{"formula": "Mg3VRh4", "sg": "R-3m", "xc": "HSE", "density of electronic states g(E) within roughly 0.4 eV on either side of the Fermi level [states/eV per atom]": 0.350}
{"formula": "MgTi2Pd4Zn", "sg": "R-3m", "case": "neutral Mg vacancy, 32-atom cell", "xc": "DFT-LDA", "density of electronic states g(E) within roughly 0.4 eV on either side of the Fermi level [states/eV per atom]": 0.887}
{"formula": "PtPd4Cu3", "sg": "Pmma", "case": "neutral Cu-on-Pt antisite, 32-atom cell", "xc": "HSE", "density of electronic states g(E) within roughly 0.4 eV on either side of the Fermi level [states/eV per atom]": 0.422}
{"formula": "Nb2Te3", "sg": "P2_1/m", "case": "neutral Te vacancy (3-fold site), 30-atom cell", "xc": "GGA-PBEsol", "remark": "doubtful: it relaxed to a cell whose proportions differ from the given one's by over 8%", "density of electronic states g(E) within roughly 0.4 eV on either side of the Fermi level [states/eV per atom]": 0.564}
{"formula": "ZrNb2Fe9", "sg": "R-3m", "xc": "GGA-PBEsol", "density of electronic states g(E) within roughly 0.4 eV on either side of the Fermi level [states/eV per atom]": 1.233, "spin polarisation in the vicinity of the Fermi level [%]": -11.18, "maximum local spin moment [μ_B]": 1.525}
{"formula": "Ta2W2S5Se3", "sg": "P3m1", "xc": "OFR2", "density of electronic states g(E) within roughly 0.4 eV on either side of the Fermi level [states/eV per atom]": 0.344}
{"formula": "Zr6NiGa2", "sg": "P-62m", "xc": "optB88-vdW", "density of electronic states g(E) within roughly 0.4 eV on either side of the Fermi level [states/eV per atom]": 1.101}
{"formula": "HfB12", "sg": "Fm-3m", "xc": "WC", "density of electronic states g(E) within roughly 0.4 eV on either side of the Fermi level [states/eV per atom]": 0.098}
{"formula": "Fe3PtNi8", "sg": "P2/m", "case": "neutral Ni vacancy (site 5 of 5), 24-atom cell", "xc": "r²SCAN", "density of electronic states g(E) within roughly 0.4 eV on either side of the Fermi level [states/eV per atom]": 0.594, "spin polarisation in the vicinity of the Fermi level [%]": -52.90, "net spin magnetic moment per cell [μ_B]": 30.84, "maximum local spin moment [μ_B]": 3.291}
{"formula": "Mn2V3O8", "sg": "C2/m", "xc": "GGA-PBEsol", "density of electronic states g(E) within roughly 0.4 eV on either side of the Fermi level [states/eV per atom]": 0.534, "spin polarisation in the vicinity of the Fermi level [%]": 39.58, "maximum local spin moment [μ_B]": 3.853}
{"formula": "Zr5Pb3Se", "sg": "P6_3/mcm", "case": "neutral interstitial Pb, 36-atom cell", "xc": "r²SCAN+SOC", "density of electronic states g(E) within roughly 0.4 eV on either side of the Fermi level [states/eV per atom]": 0.465}
{"formula": "CuAuAgIn2Sn", "sg": "Pmm2", "xc": "DFT-LDA", "density of electronic states g(E) within roughly 0.4 eV on either side of the Fermi level [states/eV per atom]": 0.339, "energy relative to the composition-weighted average of Au2AgIn2Sn and Cu2AgIn2Sn in their P-4m2 forms [meV per atom]": 4.840}
{"formula": "TaGe2", "sg": "Fmmm", "xc": "GGA-PBEsol", "density of electronic states g(E) within roughly 0.4 eV on either side of the Fermi level [states/eV per atom]": 0.279}
{"formula": "Ti7VC4", "sg": "R3m", "case": "neutral C vacancy (next to 6 Ti), 24-atom cell", "xc": "optPBE-vdW", "density of electronic states g(E) within roughly 0.4 eV on either side of the Fermi level [states/eV per atom]": 0.819}
{"formula": "PtPdCu6", "sg": "P4/mmm", "case": "neutral Cu antisite on the Pd site, 32-atom cell", "xc": "BEEF-vdW", "density of electronic states g(E) within roughly 0.4 eV on either side of the Fermi level [states/eV per atom]": 0.350}
{"formula": "CuAl2-type Ta2Ni", "sg": "I4/mcm", "case": "As-for-Ni substitution, 1 in 8", "xc": "HSE", "density of electronic states g(E) within roughly 0.4 eV on either side of the Fermi level [states/eV per atom]": 0.596}
{"formula": "Co2Ni2Si3Ge5", "sg": "Cm", "xc": "HSE", "density of electronic states g(E) within roughly 0.4 eV on either side of the Fermi level [states/eV per atom]": 0.192}
{"formula": "Mg2Cd2Hg4Te3Se5", "sg": "I4mm", "xc": "r²SCAN", "density of electronic states g(E) within roughly 0.4 eV on either side of the Fermi level [states/eV per atom]": 0.372}
{"formula": "Ag2In", "sg": "P-6m2", "xc": "EV93", "remark": "doubtful", "density of electronic states g(E) within roughly 0.4 eV on either side of the Fermi level [states/eV per atom]": 0.253}
{"formula": "Ti3WZn2", "sg": "P4/mmm", "case": "Au-for-Zn substitution, 1 in 8", "xc": "r²SCAN+rVV10", "density of electronic states g(E) within roughly 0.4 eV on either side of the Fermi level [states/eV per atom]": 0.830}
{"formula": "Ti3Ge", "sg": "I4/mmm", "case": "Ga substituting for Ge, 1 in 9", "xc": "HSE", "density of electronic states g(E) within roughly 0.4 eV on either side of the Fermi level [states/eV per atom]": 0.646}
{"formula": "PtIn5", "sg": "Fmmm", "case": "Zn-for-In substitution (site 2 of 3), 1 in 20", "xc": "BLYP", "density of electronic states g(E) within roughly 0.4 eV on either side of the Fermi level [states/eV per atom]": 0.279}
{"formula": "PtPd8Sn2", "sg": "Immm", "xc": "HISS", "density of electronic states g(E) within roughly 0.4 eV on either side of the Fermi level [states/eV per atom]": 0.332}
{"formula": "Au2Bi3", "sg": "P6_3/mmc", "case": "neutral Bi vacancy (6-fold site), 30-atom cell", "xc": "WC", "density of electronic states g(E) within roughly 0.4 eV on either side of the Fermi level [states/eV per atom]": 0.437}